Within DFT (PBEsol), Ba3ZnInGe2 (space group C2/c) is found to have a D(E) averaged from about 0.4 eV below to about 0.4 eV above EF of 0.623 states/eV per atom and a ΔE_mix vs. Immm Ba3Zn2Ge2 and Immm Ba3In2Ge2 of 3.877 meV per atom.
Within PBEsol+D3(BJ), a (110) film of Sr2MgZn (about 8 Å thick, with Tl for the outermost Mg) is found to have a work function φ of 3.0 eV.
Within hybrid DFT (HSE06), Pd substituting for Al in AlN (space group F-43m) (1 in 27) (remark: doubtful) is found to have a calculated largest energy gap near the Fermi level of 1.624 eV. As measured, undoped AlN (zincblende, F-43m) has a band gap of 5.34 eV.
A two-dimensional structure of rhombohedral ZrTeHI (space group R3m) (1 layer thick) was studied in r2SCAN+D3(BJ), where its cleavage energy Ecl equals 0.4 J m⁻².
Within r2SCAN+rVV10, the (0 0 1) surface of orthorhombic MgTi4N5 (space group Immm) (14.9 Å slab) is found to have a D(E) averaged from about 0.2 eV below to about 0.2 eV above EF of 0.390 states/eV per atom.
orthorhombic PdNiIn4 (space group Fmmm) was studied in HISS, where its D(E) averaged from about 0.4 eV below to about 0.4 eV above EF equals 0.325 states/eV per atom.
Se substituting for Br (next to 2 K and 2 Sr) in KSrBr3 (space group Cmcm) (1 in 18) was studied in revTPSS, where its net spin magnetization integrated over the cell equals 1 Bohr magnetons and its maximum local spin moment equals 0.508 Bohr magnetons.
Within DFT (PBEsol), the (0 0 1) surface of monoclinic Ca2RhF8 (space group C2/m) (8.5 Å slab) is found to have a valence band maximum below the vacuum level of 6.1 eV.
monoclinic ordered AlP0.625As0.375 (space group Pm) was studied in DFT (PBEsol) (remark: doubtful), where its average electron effective mass equals 0.31 m_e.
Ir substituting for Nb in C15 NbCo2 (space group Fd-3m) (1 in 8) was studied in DFT (LDA) (remark: doubtful: it includes the strain energy of another functional's geometry), where its energy of substitution equals -0.4 eV.
Within PBEsol+DMFT, Ru3Pt5Al8 (space group Pm-3m) is found to have a largest lasting magnetic moment of any d shell in the paramagnetic regime of 0.151 Bohr magnetons, a largest instantaneous d-shell moment m_inst of 1.368 Bohr magnetons and a m*/m_band of 1.094.
Within DFT (r2SCAN), the (1 0 0) surface of monoclinic AgZn4 (space group C2/m) (11.8 Å slab) is found to have a work function φ of 4.3 eV.